First-principles data

orthorhombic MnYO3 was studied in r²SCAN+U, where its computed bandgap energy equals 0.54 eV. Experiment gives MnYO3 (hexagonal, P63cm) an optical gap of 1.28 eV (single crystal, 298 K, absorption edge).
Within r²SCAN+rVV10, mixed-valence perovskite AuCsBr3 is found to have a computed bandgap energy of 0.42 eV. In experiments on it, the optical gap is 1.6 eV (distorted perovskite, optical reflectivity).
Within r²SCAN+U, ZnSnVF6 [P-31c] is found to have a computed bandgap energy of 1.76 eV.
AlBiO3 [R3m] was studied in r2SCAN, where its computed bandgap energy equals 3.21 eV.